Simulation summary

According to r2SCAN with HSE06 band edges, a Ga-on-Ge substitution (Ga_Ge) in alpha-quartz germanium dioxide has a number of unpaired electrons in the +3 charge state of 2, a number of unpaired electrons in the 0 charge state of 1 and a number of unpaired electrons in the -1 charge state of 0.00.

According to HSE06, a random substitutional alloy of ZnSn0.625Si0.375P2 (space group I-42d) has a calculated E_gap of 1.94 eV.

According to r2SCAN, the (0 0 1) Ta3W surface (space group Cmcm) (terminated by Ta3W over Ta3W) has a surface formation energy of 2.82 J/m^2.

According to r2SCAN, a F–Ge defect pair (F_N–Ge_Ga) in alpha-gallium nitride has an E_rel (lowest found at r = 3.23 Å, q = +3, zero at the nearest pair) of -0.65 eV, an E_rel (lowest found at r = 3.73 Å, q = +3, zero at the nearest pair) of -0.77 eV, an E_rel (lowest found at r = 3.74 Å, q = +3, zero at the nearest pair) of -0.77 eV and an E_rel (lowest found at r = 4.54 Å, q = +3, zero at the nearest pair) of -0.87 eV.

According to r2SCAN, the (001) surface of Bi2CuSnS5 (space group Cmc21) (ending in S over CuSn) has an E_vac − E_F of 5.36 eV.

At the r2SCAN+rVV10 level, the (01-120) surface of CdGa4Sb4Se (space group R3m) (ending in Se over CdGa4Sb4, from the bulk band edges) shows an electron affinity (EA) of 4.26 eV.

At the HSE06 level, a random substitutional alloy of WTe0.233Se1.767 (space group P63/mmc) shows a calculated band gap with SOC of 1.42 eV, a calculated minimum vertical gap between the valence and conduction bands of 1.86 eV and a calculated bandgap bowing coefficient b of -0.06 eV.

At the r2SCAN level, the (112) surface of MgPt5Ge (space group P4/mmm) (ending in 2 Pt over MgPtGe) shows a surface formation energy of 1.55 J/m^2.

At the r2SCAN with HSE06 band edges level, a missing O atom (V_O) in double perovskite La2MgPtO6 (4e site, x = 0.34, y = 0.21, z = 0.04, in the growth limit that most favours the defect) (remark: further charges may be stable) shows a defect formation energy ΔH_D,q (q = +2, E_F = E_V) of 0.13 eV, a defect formation energy ΔH_D,q (q = +1, E_F = E_V) of 0.60 eV and a defect formation energy ΔH_D,q (q = 0, E_F = E_V) of 1.75 eV.

According to r2SCAN, a dilute La-on-Nb substitution (La_Nb) in cubic niobium nitride (remark: with a chemical potential of -0.69 eV for the replaced atom) has a heat of solution ΔH_sol from the pure element of -1.25 eV.

According to HSE06, a B–F defect pair (B_Si–F_O) in sinoite (disilicon dinitride oxide) (remark: B_Si–F_O(-2) is lower with its parts further apart; the host may rearrange around B_Si–F_O(-2)) has a transition level ε(0/-2) measured from the VBM of 6.02 eV and a transition level ε(0/-2) measured down from the CBM of 0.59 eV.

According to r2SCAN, the (101) surface of ThCo2Sn2 (space group P4/nmm) (ending in Th over CoSn) has an E_vac − E_F of 3.50 eV.

At the r2SCAN level, the (0 1 0) dimolybdenum carbide surface (space group Pnnm) (terminated by Mo over C) shows a mean tensile surface stress (τ_11 + τ_22)/2 of 2.4 N/m.

According to r2SCAN, a dilute Cu solute in Cr2B (space group I4/mcm) (remark: it replaces Cr) has a solution energy at the solubility limit of 1.20 eV and a change in volume on solute incorporation of 0.5 Å³ per solute atom.

According to r2SCAN+rVV10, the (105) surface of Ba5TeSe4 (space group Immm) (ending in Ba5TeSe4 over Ba5TeSe4, from the bulk band edges) has an electron affinity (EA) of 2.43 eV.

At the r2SCAN level, the (100) surface of HfS2 (space group Fd-3m) (ending in HfS2 over HfS2, from the bulk band edges) shows an electron affinity (EA) of 5.31 eV.